Calculations on a surface Ti atom (bonded to 5 N, and to F of the adsorbate; 0.1 Å below the adsorbate-free surface's top heavy atom; one of 4 alike) beside the adsorbed product of the step WF5* → WF4* + F* (earlier: WF6 dissociates at its bond to F) on pristine TiN (100) facet (adsorbed at an areal density of 0.86/nm²) with RPBE ΔSCF on r2SCAN+rVV10 geometries (remark: its lab check passed, but had no case like this; the product may have lower forms) yield a core-level Ti 2p3/2 binding-energy shift (relative to the substrate's own line) of 0.07 eV.
Calculations on a surface Ti atom (bonded to 8 Si, and to N of the adsorbate; 0.1 Å above the adsorbate-free surface's top heavy atom; one of 2 alike) beside intact adsorbed Sn(NMe2)4 on bare C54-phase TiSi2(001) (adsorbed at an areal density of 0.64/nm²) with r2SCAN ΔSCF on r2SCAN+rVV10 geometries (remark: its lab check passed, but had no case like this; the thin slab distorts; the surface is metastable, as it has a lower form; partly dissociated, with a bond stretched by over 18%; at best metastable, as a reacted form is lower) yield a core-level Ti 2p3/2 binding-energy shift (relative to the substrate's own line) of 0.92 eV, an initial-state part of the Ti 2p3/2 shift (relative to the substrate's own line) of 1.24 eV and a final-state (screening) part of the Ti 2p3/2 shift (relative to the substrate's own line) of -0.32 eV.
Calculations on a Ti atom (bonded to 4 O, and to Si of the surface) of intact adsorbed Ti(OiPr)4 on clean NiSi(010) (Pnma setting, b the shortest axis) (adsorbed at an areal density of 0.44/nm²) with PBEsol ΔSCF on r2SCAN+rVV10 geometries (remark: not checked against measurements; the thin slab distorts; the surface is metastable, as it has a lower form; partly dissociated, with a bond stretched by over 18%; less sure for a transition metal in a compound) yield a core-level Ti 2p3/2 binding-energy shift (relative to Ti bonded to 4 O in gaseous Ti(OiPr)4, after adding the adsorbate-free surface's work function) of -1.62 eV.
With r2SCAN ΔSCF on r2SCAN+rVV10 geometries, we obtain for a Ti atom (in Cl3Ti; bonded to 3 Cl, and to 3 Au of the surface) of the adsorbed product of the step TiCl4 → TiCl3* + Cl* on bare Au(111) (coverage 0.86 per nm²) (remark: not checked against measurements; the real surface's full reconstruction is left out; the product may have lower forms; less sure for a transition metal in a compound) a core-level Ti 2p3/2 binding-energy shift (relative to Ti bonded to 4 Cl in gaseous TiCl4, after adding the adsorbate-free surface's work function) of -4.13 eV, an initial-state part of the Ti 2p3/2 shift (relative to Ti bonded to 4 Cl in gaseous TiCl4, after adding the adsorbate-free surface's work function) of -0.44 eV and a final-state (screening) part of the Ti 2p3/2 shift (relative to Ti bonded to 4 Cl in gaseous TiCl4, after adding the adsorbate-free surface's work function) of -3.69 eV.